Calculated properties

| crystal | space group | system | method | remark | highest Γ-point phonon frequency [cm⁻¹] |
|---|---|---|---|---|---|
| NiCuW2 | No. 25 | - | SevenNet-l3i5 (machine-learned potential) | without LO-TO splitting | 248 |
| HfSn3S4Se4 | P3m1 | - | rVV10 | without LO-TO splitting | 310 |
| In4NAs3 | No. 160 | -2.4% biaxial strain in the (0001) plane | PET-OMat-S (machine-learned potential) | without LO-TO splitting | 466 |
| PbMg2O4 | No. 227 | - | DFT-r2SCAN | without LO-TO splitting | 652 |
| Al3CuNiCo | No. 38 | - | DFT-PBEsol | without LO-TO splitting | 392 |
| PtKRbF6 | No. 149 | - | DFT-HSE06 | without LO-TO splitting | 599 |
| InRuBa2O6 | No. 225 | +0.5% biaxial strain in the (111) plane | SevenNet-0 (machine-learned potential) | not the ground state; without LO-TO splitting | 697 |
| TiPtTe3S | No. 156 | - | rVV10 | without LO-TO splitting | 244 |
| WPbF6 | No. 148 | - | DFT-PBEsol | without LO-TO splitting | 554 |
| Ni2Y2GeSi | No. 187 | - | DFT-HSE06 | without LO-TO splitting | 304 |
| SrCaIr2Fe2Si4 | C222 | - | DFT-r2SCAN | without LO-TO splitting | 452 |
| Al2Ru | No. 139 | - | DFT-PBEsol | without LO-TO splitting | 450 |
| MgTi3C | No. 221 | on the lattice of Ti3AlC | PET-OMAD-S (machine-learned potential) | without LO-TO splitting | 696 |
| MgNaRbO2 | No. 15 | +3% biaxial strain in the (001) plane | DFT-PBEsol | without LO-TO splitting | 526 |
| cadmium carbodiimide (CdCN2) | No. 166 | +1.5% uniaxial strain along [11-20] | DFT-r2SCAN | without LO-TO splitting | 2037 |
| BeHgZnSe3 | Imm2 | on the lattice of BeHgZnS3 | DFT-HSE06 | without LO-TO splitting | 569 |